When a Sc_In center in ordered In0.125Al0.875N in Cm, monoclinic (ordered alloy) is calculated with DD-RSH-CAM, the zero-phonon line for electron capture in charge state +1 is 4.95 eV, the Franck–Condon shift for electron capture at charge +1 is 0.79 eV, the average phonon energy ⟨ħω⟩ for electron trapping at a defect of charge +1 is 74 meV, the lower bound on the HR factor for electron capture at charge +1 is 10.6, the configuration-coordinate crossing-point barrier for electron capture by the +1 charge state is 5.51 eV and the emission peak energy for radiative electron capture in charge state +1 is 4.16 eV.
When layered hexagonal (held flat) AlN with Mg on 12.5% of the cation sites and Hf on 12.5% of the cation sites, with the dopants confined to every second basal plane (no applied stress or strain, modeled with an Al36Mg6Hf6N48 cell) is calculated with LDA (remark: not checked against measurements), the energy above the wurtzite phase is 102.5 meV per formula unit.